First-principles data

the gas-phase dissociative electron attachment e⁻ + ZrCp(NMe2)2 → ZrCp(NMe2) + NMe2⁻ was studied in ωB97M-V//ωB97X-D3(BJ) (remark: not checked against measurements), where its thermochemical threshold energy at 0 K equals 3.41 eV.

a free-standing (011) film of 8 cation layers cut from polar orthorhombic (Pca21) Hf0.5Zr0.5O2 (polar axis c, Hf and Zr in alternate planes, with 3 × (O replaced by 2 F) on each face per 37 Å² cell) was studied in one-shot HSE06 on r2SCAN+rVV10 orbitals and geometries (remark: this method missed its lab check; the k-mesh can miss a band edge), where its ionisation energy (from the bulk band edge, polarization's positive face) equals 9.68 eV and its ionisation energy (from the bulk band edge, polarization's negative face) equals 10.89 eV.

Within ωB97M-V//ωB97X-D3(BJ), gaseous (CH3)3CNCHCHN (remark: not checked against measurements) is found to have an adiabatic electron affinity of 1.00 eV.

Within ωB97M-V//ωB97X-D3(BJ), Cl atom loss from gaseous Sb(CF3)Cl2 to form Sb(CF3)Cl (remark: not checked against measurements) is found to have a bond dissociation energy at 0 K of 3.33 eV.

Within rev-vdW-DF2, the band of the bend of SiH bonded to two Ge (the higher in wavenumber of 2 such; one mode per cell) at the reacting site after the step Cl* + H* → HCl(g) (with both atoms from the first of two neighbouring top atoms that aren't dimerised (SiH-Cl and SiH-H); each site atom also has an outer H) on otherwise H-covered Ge(001)-2×1, with its top layer of Si (in-plane cell area of 2.6 nm²) (remark: not checked against measurements; the product may have lower forms) is found to have an infrared intensity (per cell, field normal to the surface) of 0.0 km/mol.

Within r2SCAN on HSE06 geometries, a defect pair of carbon substituting for silicon and oxygen substituting for nitrogen in β-Si3N4 (charge 0, spin 1/2, on the N site with 3 Si at a mean 1.73 Å, about Cs symmetry, nucleus: Si with 4 N at 1.72 to 1.77 Å, 2.79 Å from the atom with the most spin, mean of 2 alike) is found to have a net spin on the atom (in its Voronoi cell) of 0.013 electrons.

the bond-breaking step that turns adsorbed AlClI3 into adsorbed AlClI2 plus iodine adatom on Al/Co-terminated CoAl(110) was studied in r2SCAN+rVV10//rev-vdW-DF2 (remark: this method puts whole depositions too far uphill; an adsorbate has partly split; the slab's lower magnetic state isn't used), where its reaction energy (each species adsorbed separately) equals -1.89 eV.

The reaction Si-H + CH3OH → Si-OCH3 + H2 of one molecule with one Si-H bond in amorphous hydrogenated silicon carbonitride (a-SiCN:H) containing 39 at.% hydrogen (Si36N22C28H54 model) (at one 1.5 Å bond picked as typical, with the attacked Si bonded to 1 H, 1 N and 2 C, and the leaving H to 1 Si, in the product) was studied in r2SCAN+rVV10 (remark: the glass is a bond-switching model), where its Bader charge of the attacked Si equals 2.92 e and its Bader charge of the molecule's O equals -1.40 e.

Sodium substituting for gallium in GaP (defect charge of -2) was studied in PBEsol (remark: its small supercell probably lowers the symmetry), where its distance from Na to P (the 4 nearest P) equals 2.53 Å and its stretching force constant between Na and P (the 4 nearest P) equals 4.6 eV/Å².

Mo deposition on a Mo(110) substrate by thermal ALD with sequential exposures to (η5-C5H5)2MoH2 and H2 (doses: 10 Pa for 2 s then 100 Pa for 10 s, with 5 s purges) was studied in a mean-field microkinetic model on optB88-vdW//rev-vdW-DF2 (worse than guessing on published processes) (remark: this model missed its lab check; the model has no sink for the precursor's carbon, so any that stays limits growth; no growth of Mo, with solid MoC favoured; that may be false, as this functional puts deposition too far uphill), where its net Mo growth per cycle (200 °C) equals 0.00 atoms/nm².

Zn solute at the (10-12)[1-210] symmetrical tilt grain boundary in hcp Ru (segregation site: most compressed Ru, boundary area per solute atom = 0.69 nm²) was studied in r2SCAN (remark: this method missed its lab check), where its segregation energy from a substitutional site in bulk Ru (negative if bound) equals -0.56 eV.

Within r2SCAN on HSE06 geometries, an oxygen self-interstitial in ZnO (charge +1, spin 1/2, about C1 symmetry, nucleus: O with 4 Zn at 1.93 to 1.98 Å, 2.86 Å from the atom with the most spin) is found to have a quadrupole coupling eQVzz/h of ¹⁷O of -0.83 MHz and a net spin on the atom (in its Voronoi cell) of 0.028 electrons.

the gas-phase reaction SiF3(OEt) → SiF3(OH) + C2H4 was studied in PBE0-D3(BJ), where its magnitude of the transition state's imaginary frequency equals 1520 cm-1, its C-H distance in the transition state (breaking bond) equals 1.277 Å, its O-C distance in the transition state (breaking bond) equals 2.082 Å and its O-H distance in the transition state (forming bond) equals 1.427 Å.

the gas-phase dissociative electron attachment e⁻ + InH2(iPr) → InH(iPr) + H⁻ was studied in B2GP-PLYP-D3(BJ)//ωB97X-D3(BJ) (remark: not checked against measurements), where its thermochemical threshold energy at 0 K equals 2.34 eV.

A defect pair of oxygen substituting for carbon and oxygen substituting for carbon in 4H-SiC in P6_3mc (4H polytype, 0 charge state, C site with 4 Si neighbors at 1.88–1.90 Å) was studied in r2SCAN, where its Bader charge of Si (one atom 1.6 Å from the defect's centre) equals 1.89 e, its Bader charge of Si (one atom 2.2 Å from the defect's centre) equals 2.78 e, its Bader charge of Si (one atom 2.3 Å from the defect's centre) equals 2.81 e, its Bader charge of Si (one atom 2.5 Å from the defect's centre) equals 2.80 e, its Bader charge of Si (one atom 2.6 Å from the defect's centre) equals 1.84 e and its Bader charge of C (one atom 2.6 Å from the defect's centre) equals -2.73 e.

SiO* on γ-TiAl(110) with Al termination was studied in RPBE//rev-vdW-DF2 (remark: the same calculation in rev-vdW-DF2 missed its lab check on binding energies; some starts fell apart, so it may be short-lived), where its harmonic free energy of adsorption at 10 Pa (200 °C) equals -1.05 eV, its harmonic free energy of adsorption at 10 Pa (300 °C) equals -0.80 eV and its harmonic free energy of adsorption at 10 Pa (400 °C) equals -0.56 eV.